Calculated properties

With TM, we obtain for the (11-20) surface of KGeO6I (P312) (7.6 Å film) (remark: doubtful: it includes the strain energy of another functional's geometry) an E_surf of 1.04 J/m^2.
Calculations on a (101)-oriented surface of Ta₂Al (I4/mcm) (9.9 Å film) with DFT (r2SCAN) yield an E_surf of 2.54 J/m^2.
With vdW-DF3-opt1, we obtain for a (110)-oriented surface of BaZn (Pm3̄m) (22.6 Å film) (remark: doubtful: it includes the strain energy of another functional's geometry) an E_surf of 0.59 J/m^2.
With MACE-MPA-0 (machine-learned potential), we obtain for a (112̄0)-oriented surface of Rh₃NiGa₂ (P3̄m1) (8.4 Å film) an E_surf of 1.65 J/m^2.